* Sr2SbH (P4/mmm, No. 123), donors: 5, acceptors: 5, bias: 0.3, permittivity: 16.5: Kwant, on bands from HSE06 with spin-orbit coupling (remark: or less, for an indirect gap, without phonons, with a chosen permittivity of 16.5) forward-bias peak tunneling current -6 log₁₀ of A/cm²
* hexagonal gallium telluride: Kwant, on bands from HSE06 with spin-orbit coupling (remark: for an indirect gap, without phonons) forward-bias peak tunneling current -3.6 log₁₀ of A/cm², zero-bias specific tunnel resistance 2.21 log₁₀ of Ω cm², tunneling current density at 0.3 V reverse bias -2.4 log₁₀ of A/cm²